Simulation summary

formula; system; method; remark; infrared intensity per cell for polarization perpendicular to the surface [km/mol]
amorphous SiO2 with 4.1 OH per nm²; "band of the Si-O stretch of OH bonded to Si (the lower in wavenumber of 2 such; one mode per cell) at the reacting site before the step O-SiHCl2* + H2O → O-SiHCl(OH)* + HCl (earlier: SiHCl3 binds at O-H and loses Cl as HCl), 1.5 nm² cell"; GGA-PBEsol; "not checked against measurements; one small patch, and a learned potential made the glass"; 15